HSE06 on r²SCAN geometries run on low-density a-InGaZnO4 (ρ = 5.24 g/cm³), Zn atom (bonded to 4 O; 3.58 Å from the defect) at an O vacancy holding one H (charge +1; as H on metal; the missing O was bonded to 1 In, 1 Ga and 1 Zn; nearest metals Ga at 1.5 Å, Zn at 2.4 Å, In at 3.3 Å, Zn at 3.4 Å and Zn at 3.4 Å) (remark: such values missed their lab check; a learned potential made the glass) finished: quadrupole coupling C_Q of ⁶⁷Zn = -19.8 MHz